Simulation summary

r2SCAN meta-GGA run on VPt on a ZnS(001) substrate finished: interfacial energy per unit area (γ_int) = 1.40 J/m2
r2SCAN with HSE06 band edges run on W on a c-BN(001) substrate (remark: this method failed its lab check) finished: n-type barrier height = 3.20 eV, p-type barrier height = 2.58 eV
r2SCAN meta-GGA run on SixZr1−xO2 (x = 0.7)/MoS2 monolayer insulator-semiconductor interface (remark: a learned potential made the glass; this method failed its lab check) finished: mass density of the insulator = 2.932 g/cm³, insulator's high-frequency relative permittivity ε∞ = 2.623
r2SCAN meta-GGA run on Si0.8Hf0.2O1.45N0.36/GaN insulator-semiconductor interface (remark: a learned potential made the glass) finished: mass density of the insulator = 3.555 g/cm³, insulator's high-frequency relative permittivity ε∞ = 2.685
r2SCAN+rVV10 run on cubic LaTe(100) on a hexagonal ZnO(10-10) substrate finished: minimum interfacial distance = 2.32 Å, interface dipole Δ = -1.30 eV
r2SCAN with HSE06 band edges run on Ag3Sb on a GaN(10-10) substrate (remark: this method failed its lab check) finished: n-type barrier height = 1.34 eV, p-type barrier height = 1.81 eV
r2SCAN with HSE06 band edges run on ErSi on a Si(001) substrate, with S segregation (remark: this method failed its lab check; 4f levels left out) finished: n-type barrier height = 0.29 eV, p-type barrier height = 0.82 eV
r2SCAN+rVV10 with HSE06 band edges run on monoclinic Ca3WO6(10-1)/hexagonal Si3N4(10-10) heterointerface finished: ΔEv (Ca3WO6 relative to Si3N4) = -1.95 eV, ΔEc (Ca3WO6 relative to Si3N4) = -3.12 eV